DFT-r2SCAN predicts that AuI (Cmme) has an electron mass in the lightest direction of 0.37 mₑ, an electron mass in the heaviest direction of 1.13 mₑ, a density-of-states mass of the electrons of 1.51 mₑ, an electrons' distance to the next band at their edge of 0.06 eV, an electrons' least distance to the next band, among the states near their edge of 0.00 eV and a hole mass in the lightest direction of 0.25 mₑ.

r2SCAN+rVV10 gives the lithium beryllium antimonide LiBeSb (P6₃mc, #186) an electron mass in the lightest direction of 0.26 mₑ, an electron mass in the heaviest direction of 1.43 mₑ, a density-of-states mass of the electrons of 1.41 mₑ, an electrons' distance to the next band at their edge of 1.04 eV, an electrons' least distance to the next band, among the states near their edge of 0.65 eV and a distance from the electrons' edge to the other spin's of 0.00 eV.

r2SCAN+rVV10 predicts that the cesium rhenium iodide Cs₂ReI₆ (Fm3̄m, #225) has an electron mass in the lightest direction of 1.26 mₑ, an electron mass in the heaviest direction of 1.26 mₑ, a density-of-states mass of the electrons of 1.88 mₑ, an electrons' distance to the next band at their edge of 0.32 eV, an electrons' least distance to the next band, among the states near their edge of 0.17 eV and a distance from the electrons' edge to the other spin's of 0.00 eV.

a calculation of effective masses (r2SCAN on PBE0's structure, without spin-orbit coupling) gives trigonal lithium metaniobate an electron mass in the lightest direction of 1.28 mₑ, an electron mass in the heaviest direction of 2.06 mₑ, a density-of-states mass of the electrons of 9.19 mₑ, an electrons' distance to the next band at their edge of 0.54 eV, an electrons' least distance to the next band, among the states near their edge of 0.00 eV and a mean hole mass of 3.76 mₑ.

r2SCAN+rVV10 predicts that YP₁₂I₃ (P1̄, #2) has an electron mass in the lightest direction of 0.17 mₑ, an electron mass in the heaviest direction of 1.24 mₑ, a density-of-states mass of the electrons of 0.44 mₑ, an electrons' distance to the next band at their edge of 0.20 eV, an electrons' least distance to the next band, among the states near their edge of 0.10 eV and a distance from the electrons' edge to the other spin's of 0.00 eV.